Hf3ZrN4 (Pm-3m) | r2SCAN | magnetic moment: 0.00 μB/atom
Au1 Dy1 In1 (P6̄2m, no. 189), (101̄1) surface plane | r2SCAN | surface energy: 1.20 J/m2
As2 Cu1 Ga3 Se2 (P4̄m2, no. 115) | Boltzmann equation in r²SCAN | share of the lattice thermal conductivity that is tunnelling between modes at 300 K by the Boltzmann equation in r2SCAN: 0.95 % | ratio of the best direction's lattice thermal conductivity to the worst's at 300 K by the Boltzmann equation in r2SCAN: 1.69 | lattice thermal conductivity in its worst direction at 300 K by the Boltzmann equation in r2SCAN: 7.34 W/(m K) | mean width of the phonons, as a share of their frequency, at 300 K by the Boltzmann equation in r2SCAN: 1.24 % | mean lattice thermal conductivity in r2SCAN at 300 K: 10.69 W/(m K)
As1 P1 Si1 Zn1 (I2₁2₁2₁, no. 24) | HSEsol, of the electrons alone, at long wavelengths | birefringence: 0.021 | refractive index: 3.102